DFT results

compound, symmetry, system, functional, remark, result, experiment
Bi3Se4, R-3m, "sheet, 1 layer", DFT-PBE, -, theoretical electronic band gap 0.0 eV, -
Cu1 Hf1 Sb3 Ti1, "Pmm2, no. 25", "neutral hafnium on the titanium site, relative to the pure elements, supercell of 24 atoms", DFT (LDA), doubtful: it includes the strain energy of another functional's geometry, ΔEf -0.2 eV, -
K1 Mo3 Se3, "P63/m, no. 176", "phosphorus incorporated on the selenium sublattice, sublattice concentration 1/12", optB86b-vdW, doubtful: it includes the strain energy of another functional's geometry, ΔE_sub 0.5 eV, -
S1 Se3 Te1 Zn5, "Imm2, no. 44", -, DFT-PBEsol, -, lowest optical-branch frequency at the BZ center (negative for an imaginary mode) 45.09 cm-1, -
ilmenite-type AgBiO3, -, -, DFT-r2SCAN, doubtful, "near-Fermi-level density of states (DOS, window half-width ≈ 0.4 eV) 0.201 states/eV per atom", -
wurtzite ZnS, P63mc, "(10-10) surface, 9.8 Å film", PBE+D3, -, CBM depth below vacuum 3.6 eV, ZnS (phase not stated): electron affinity 3.9 eV (300 K)
w-AlN, -, "phosphorus incorporated on the nitrogen sublattice, sublattice concentration 1/18", DFT-PBE, -, a-axis length 3.176 angstrom; c-axis lattice parameter 5.103 angstrom; average bond length at the dopant site (4 nearest neighbors) 2.215 angstrom; atomic volume change ΔΩ/Ω0 4.101 %, -
Ba1 Ge1 Pt1, "P213, no. 198", -, SCAN, -, "near-Fermi-level density of states (DOS, window half-width ≈ 0.4 eV) 0.261 states/eV per atom", -
Ga1 In2 P3, "I-4m2, no. 119", biaxially strained by -1% in the ordered crystal's own (001) plane, revTPSS, -, theoretical width of the largest electronic gap close to EF 0.989 eV; theoretical energy of the lowest unoccupied state relative to the highest occupied state 0.989 eV, -
Bi1 Ga1, "P4/nmm, no. 129", "cadmium incorporated on the gallium sublattice, Cd doping level: 6.25%", DFT-PBE, -, "near-Fermi-level density of states (DOS, window half-width ≈ 0.4 eV) 0.412 states/eV per atom", -
NiAl2, C2/m, "(100) surface, 6.3 Å film", EAM (force field), -, surface formation energy 1.6 J m⁻², -
C1 N2 Ti3(10-10) surface, "P-3m1, no. 164", 7.8 Å thick film, DFT (LDA), -, electron work function 4.1 eV, -
Bi1 Sb1 Se2 Te1, -, nanosheet, RPBE, -, theoretical electronic band gap 0.6 eV, -
fcc Cu, -, -, BLYP, -, "near-Fermi-level density of states (DOS, window half-width ≈ 0.4 eV) 0.319 states/eV per atom", -
Pb5S4Se, P-1, -, DFT-PBE, -, mean atomic volume 28 Å³ per atom, -
Al5 W1, "P6322, no. 182", -, PET-MAD-S 1.6 (machine-learned potential), -, enthalpy of formation -0.2 eV atom⁻¹, -